{"formula": "P₂Se₃", "sg": "P2₁/c, #14", "xc": "PBE+D3(BJ)", "volume [Å³/atom]": 24.4}
{"formula": "ordered W₀.₇₅Mo₀.₂₅O₃", "sg": "P4, #75", "case": "[001] axis strained uniaxially by -1%", "xc": "GGA-PBE", "remark": "doubtful", "mean electron mass [m_e]": 0.24}
{"formula": "PdPtSi2", "sg": "Pmn21", "xc": "GGA-PBEsol", "volume [Å³/atom]": 14.7}
{"formula": "PbZnSTe", "sg": "P4/mmm, #123", "xc": "r²SCAN", "volume [Å³/atom]": 25.7}
{"formula": "ordered Hf₀.₇₅Zr₀.₂₅O₂", "sg": "P4̄2m, #111", "case": "[001] axis strained by -3%, remaining dimensions unchanged", "xc": "GGA-PBEsol", "lowest optical phonon at the zone centre (negative if imaginary) [cm⁻¹]": 58.40, "mean electronic relative permittivity": 5.353, "long-wavelength refractive index (mean over directions)": 2.314, "birefringence (extraordinary less ordinary index)": -0.115}
{"formula": "MgHgZnS3", "sg": "P3m1", "xc": "MACE-MPA-0 (machine-learned potential)", "shear modulus (Hill average) [GPa]": 20.20, "Young's modulus (Hill average) [GPa]": 54.13, "elastic constant C11 [GPa]": 86.67, "elastic constant C12 [GPa]": 40.19, "elastic constant C13 [GPa]": 38.46, "elastic constant C33 [GPa]": 100.6}
{"formula": "YSc₂InN₄", "sg": "P2/m, #10", "case": "+2.4% (001) biaxial strain", "xc": "r²SCAN", "computed band gap [eV]": 1.15}
{"formula": "ordered In₀.₅Al₀.₅P₀.₅Sb₀.₅", "sg": "Pmm2, #25", "case": "[001] axis strained uniaxially by -1.2%", "xc": "GGA-PBEsol", "energy relative to the unstrained cell [meV/atom]": 0.648, "uniaxial stress, positive in tension [GPa]": -0.623}